DFT results

* CaAuSn2 (Cmcm): DFT (r2SCAN) average interband ε₂ between 800 and 2500 nm 31
* B2 PdAl: DFT (r2SCAN) average interband ε₂ between 800 and 2500 nm 0.48
* Sc3Zr3FeSb2 (P-62m): DFT (r2SCAN) average interband ε₂ between 800 and 2500 nm 36
* MgPt5Si (P4/mmm): DFT (r2SCAN) average interband ε₂ between 800 and 2500 nm 34
* Nb2MoB2 (P4/mbm): DFT (r2SCAN) average interband ε₂ between 800 and 2500 nm 45
* Sc3NiB7 (Cmcm): DFT (r2SCAN) average interband ε₂ between 800 and 2500 nm 33
* Mn5Co4Ru (P4/mmm): DFT (r2SCAN) average interband ε₂ between 800 and 2500 nm 36
* Mg15In (P-6m2): DFT (r2SCAN) average interband ε₂ between 800 and 2500 nm 81
* InNb3S6 (P63/mcm): DFT (r2SCAN) average interband ε₂ between 800 and 2500 nm 7.0
* La2Pt2Au3 (C2/m): DFT (r2SCAN) average interband ε₂ between 800 and 2500 nm 28
* Ti2WSi2 (P4/mbm): DFT (r2SCAN) average interband ε₂ between 800 and 2500 nm 42
* CoPt4 (I4/mmm): DFT (r2SCAN) average interband ε₂ between 800 and 2500 nm 55